Computed values

O vacancy in a TiN(001)/monoclinic HfO2(010)/TiN(001) stack, 9.9 Å from the electrode's outer plane at interface 1, in the monoclinic HfO2, at a site bonded to 3 Hf, 9.4×10¹³ per cm² by HSE06 (remark: one site in one model; not checked against measurements) => defect formation energy at the electrode Fermi level, referenced to O2 molecules 6.54 eV, gettering energy of this site's O into the electrode on an inner N site, the N moving towards the interface or into it (negative if exothermic) 6.91 eV, energy to transfer this site's O onto an already vacant N site of the electrode (negative if energetically favourable) 2.53 eV, energy change on moving this site's O atom to the closer interface (negative if energetically favorable) 0.68 eV
Al in place of Zr in the TiN(111)/Hf0.5Zr0.5O2 (orthorhombic)/TiN(111) heterostructure with a surplus of 5.6 O per nm², 3.1 Å from the electrode's outer plane at interface 2, in the orthorhombic Hf0.5Zr0.5O2, at a site bonded to 6 O, 6.3×10¹³ per cm² by LAK (remark: one site in one model; not checked against measurements) => defect formation energy with E_F at the electrode's Fermi level, referenced to bulk fcc Al and hcp Zr 0.53 eV
Al on Pt's site in a stack of monoclinic HfO2(010) between Pt(111) electrodes, in the electrode's outer plane at interface 1, at a site bonded to 1 O + 9 Pt, 9.4×10¹³ per cm² by LAK (remark: one site in one model; run without spin; not checked against measurements) => formation energy at the electrode's Fermi level (against fcc Al and fcc Pt) -3.09 eV
vacant O site in a stack of non-crystalline Al2O3 between Mo(110) contacts, 3.3 Å from the electrode's outer plane at interface 2, in the amorphous Al2O3, at a site bonded to 3 Al, 8.9×10¹³ per cm² by PBEsol (remark: one site in one model; includes a wider rearrangement of the stack; not checked against measurements) => defect formation energy at the electrode Fermi level, referenced to O2 molecules 5.53 eV, E_scav(O), this site → interstitial in the electrode interior (negative = exothermic) 4.74 eV, energy change on moving this site's O atom to the closer interface (negative if energetically favorable) 1.71 eV